Simulation summary

When the reaction Si-Si + H2O → Si-OH + H-Si of one molecule with one Si-Si bond in hydrogenated a-Si containing 10 atomic percent hydrogen (represented by H12Si108) (at one 2.43 Å bond picked for a low transition state and for a low product, with the attacked Si bonded to 4 Si, and the leaving Si to 4 Si at angles of 62°, 91° and 119° to the bond) is calculated with r2SCAN+rVV10 (remark: barely checked against measurements; a learned potential made the glass; some cells of the glass have a lower form; probably about 0.2 eV too low, to judge by coupled cluster on molecules; the highest of 2 saddles), the transition-state energy (relative to the free gas and the empty glass) is 0.68 eV.

When interstitial Co in monoclinic HfO2 [P21/c] (charge +2, spin 1/2, about Ci symmetry, nucleus: Hf with 7 O at 2.02 to 2.27 Å, 4.69 Å from the atom with the most spin, mean of 2 alike) is calculated with PBEsol on HSE06 geometries (remark: hardly checked against measurements for such a metal; the isotropic part lacks core polarization), the isotropic ¹⁷⁷Hf hyperfine coupling a is 2.84 MHz and the axial ¹⁷⁷Hf hyperfine coupling b (A∥ = a + 2b) is 0.72 MHz.

When the Li–Re pair (neutral atoms, isolated) (lowest electronic state found, relative to the separate atoms) is calculated with scalar-relativistic CCSD(T) (remark: not checked against measurements), the interaction energy (0.4 Å apart) is 703.0 eV, the interaction energy (0.45 Å apart) is 503.8 eV, the interaction energy (0.5 Å apart) is 367.8 eV and the interaction energy (0.6 Å apart) is 206.5 eV.

We ran rev-vdW-DF2 on an ordered monolayer of the thiol C12H26S (R-SH → RS* + H*, R = dodecyl, H* on a surface anion) on bare wurtzite ZnO(10-10) (3.98 molecules per nm², 2 per cell) (remark: this kind of calculation missed its lab check) and found that its monolayer thickness (from the uncoated surface's top atom to the molecules', not counting H) is 12.7 Å.

We ran r2SCAN on silicon on the gallium sublattice at a threading edge dislocation with b = 1/3⟨11-20⟩ in Ga1 N1 [P6_3mc] (Burgers vector 1/3⟨11-20⟩, line along [0001], glide plane (1-100), core structure: 8 ring, one defect per 10.4 Å of line) (remark: this method missed its lab check in Si; the clean core has a lower form, which was corrected for) and found that its binding energy to the dislocation (positive if they attract, charge +1) is 1.05 eV.

When a surface Cu atom (bonded to 9 Cu, and to N of the adsorbate; 0.2 Å above the adsorbate-free surface's top heavy atom) beside intact adsorbed BuNH2 on clean (111) surface of copper (coverage 1.14 per nm²) is calculated with PBEsol ΔSCF on r2SCAN+rVV10 geometries (remark: its lab check passed, but had no case like this), the core-level Cu 2p3/2 binding energy (from the Fermi level, calibrated to one measured line) is 932.53 eV and the core-level Cu 2p3/2 binding-energy shift (relative to the substrate's own line) is -0.28 eV.

When Mo3 Si1 (110) [Pm-3n] (outer planes as cut: Mo2/Si2/Mo2/Mo2 at depths of 0.0/0.9/1.7/2.6 Å) is calculated with r2SCAN+rVV10//rev-vdW-DF2 (remark: not checked against measurements), the surface energy (at mid-range chemical potentials) is 3.22 J/m².

We ran ωB97X-D3(BJ) on gaseous WHF3⁺ (doublet, cation of: trifluorohydridotungsten) and found that its largest F-W-H angle is 104 degrees.

We ran transition-state theory on rev-vdW-DF2//r2SCAN+rVV10 (no better than guessing on published processes) on the initial uptake of tetrakis(dimethylamido)hafnium after the inhibitor aniline (100 Pa; a full layer wherever it stays) on bare W(110) versus 4H-SiC(0001), with one OH on each top Si atom (precursor at 10 Pa) (remark: this method missed its lab check on sticking probabilities; first steps on ideal surfaces, not a film's selectivity; this approach missed its lab check on selectivity; uptake on W(110) is rough; uptake on hydroxylated SiC may be too high) and found that its log10 of the uptake rate on W(110) over that on hydroxylated SiC (150 °C) is -5.1, its log10 of the uptake rate on W(110) over that on hydroxylated SiC (250 °C) is -4.1 and its log10 of the uptake rate on W(110) over that on hydroxylated SiC (350 °C) is -3.3.

When the aqueous cleavage of the Hf-O bond of Hf(OH)3-OZr(OH)3 (a cluster model of doped or mixed HfO2) by HF2⁻ (3 further explicit waters, etchant at 1 mol/L, a path on which the metal first binds the new group) is calculated with ωB97M-V/SMD//B3LYP-D4 (remark: this method missed its lab check; includes the metal's uptake of water; the metal may hold too few waters; forms with a further bridge, which can be much lower, were left out), the electronic energy of the reactant complex relative to the separated reactants is -151.9 kJ/mol, the electronic energy of the first transition state relative to the separated reactants (Hf-F forms) is -141.0 kJ/mol, the electronic energy of the first intermediate relative to the separated reactants (with the bond whole and a new group other than water on the metal) is -201.0 kJ/mol, the electronic energy of the second transition state relative to the separated reactants (Hf-F forms and H transfer) is -141.7 kJ/mol, the electronic energy of the second intermediate relative to the separated reactants (with the bond whole and a new group other than water on the metal) is -234.4 kJ/mol and the electronic energy of the third transition state relative to the separated reactants (2 H transfers) is -171.5 kJ/mol.

We ran ωB97X-D3(BJ) on gaseous GaH(NMe2)2⁻ (doublet, anion of: bis(dimethylamido)hydridogallium) (remark: the ion is at best metastable) and found that its Hirshfeld charge on the Ga atom is 0.08 e, its Hirshfeld charge on the lone H on the central Ga is -0.20 e, its least positive Hirshfeld charge on one dimethylamido ligand is -0.45 e, its most positive Hirshfeld charge on one dimethylamido ligand is -0.43 e, its Hirshfeld spin population on the Ga atom is 0.70 and its Hirshfeld spin population on the lone H on the central Ga is 0.08.

When the EI fragmentation W(OH)4 + e⁻ → [OH]⁺ + W(OH)3 + 2e⁻ (gas phase) is calculated with ωB97M-V//ωB97X-D3(BJ) (remark: not checked against measurements; a ground state's spin is unsure), the thermochemical threshold energy at 0 K is 17.42 eV.